Simulation summary

MnB (space group Cmcm), double counting: fixed, bands: r2scan, kelvin: 600 by r2SCAN+DMFT at 600 K with a fixed double counting => magnetic ions' share of the states at the poorer edge of the gap by DMFT, taken as 0 if there is no gap or a wide band sets it 0.00 %
hexagonal Zn2Fe3In6VO18 (space group P-62m) by r2SCAN+U => density 6.22 g/cm³, energy above competing phases 6 meV/atom
rhombohedral CrNb4S8 (space group R3m) by r2SCAN+rVV10 => calculated band gap 0.00 eV
triclinic YMo16O44 (space group P1) by r2SCAN+U => volume 15.6 Å³/atom
Mg3ZrO5 (space group C2/m) by r2SCAN meta-GGA => density 4.55 g/cm³, energy above competing phases 52 meV/atom, cohesive energy 5.96 eV/atom
monoclinic C9S (space group C2/m) by HSE06 hybrid DFT => calculated least direct gap 1.14 eV
tetragonal Li2LaV2O6 (space group P4/mmm) by r2SCAN meta-GGA => largest atomic moment 1.09 μB, magnetisation 0.00 T, size of the spin polarisation at Fermi level 0.00 %, lead of parallel spins over the best other order -40 meV per magnetic atom
trigonal Ta4B27 (space group P-3m1), without spin polarization by r2SCAN meta-GGA => volume 8.5 Å³/atom
Li2Nb3O3 (space group Amm2) by r2SCAN meta-GGA => formation energy -1.92 eV/atom
triclinic Ca2Fe3RuSi4 (space group P1), (001) surface plane by r2SCAN meta-GGA => work function 2.11 eV
orthorhombic MnTiO4 (space group Pmn2_1), (010) surface plane by r2SCAN+U => surface energy 0.99 J/m2
rhombohedral magnesium fluorosilicate (space group R-3) by diffusion Monte Carlo on cohesion (with LDA's fixed nodes) => cohesive energy by diffusion Monte Carlo 5.07 eV per atom